Computed values

When the cubic CdSe(110)/cubic Lu2O3(110) heterojunction is calculated with r2SCAN+rVV10 with HSE06 band edges, the valence band lineup (CdSe measured from Lu2O3) is 1.66 eV and the conduction band lineup (CdSe measured from Lu2O3) is -2.66 eV.

We ran r2SCAN with HSE06 band edges on the Si(100)–NiSi interface, with interfacial Zr (remark: this method failed its lab check) and found that its φBn is 0.43 eV and its φBp is 0.69 eV.

We ran r2SCAN+rVV10 with HSE06 band edges on the trigonal AlPO4(0001)/trigonal SnS2(0001) heterojunction and found that its valence band lineup (AlPO4 measured from SnS2) is -0.93 eV and its conduction band lineup (AlPO4 measured from SnS2) is 4.62 eV.

We ran r2SCAN+rVV10 on the orthorhombic Y3TaO7(010)/tetragonal WO3(001) interface and found that its ideal work of separation is 1.08 J m⁻², its minimum interfacial distance is 1.99 Å and its potential step due to the interface dipole is -0.62 eV.

When the orthorhombic CoB(001)/hexagonal perovskite Ba5Nb4O15(0001) interface is calculated with r2SCAN+rVV10 (remark: this method failed a lab check: work of separation), the ideal work of separation is 1.39 J m⁻².

We ran r2SCAN with HSE06 band edges on the H-terminated diamond(111)–VB2 interface (remark: this method failed its lab check) and found that its φBn is 4.03 eV and its φBp is 1.27 eV.

We ran r2SCAN+rVV10 with HSE06 band edges on the L12 ScRh3(100)/cubic TiPtGe(100) contact (remark: this method failed a lab check: a barrier's change between two metals on one substrate) and found that its φBn is 1.22 eV and its φBp is 0.28 eV.

We ran r2SCAN+rVV10 on the hexagonal AuSn(10-11)/cubic GaAs(110) interface and found that its minimum interfacial distance is 2.49 Å and its potential step due to the interface dipole is -0.07 eV.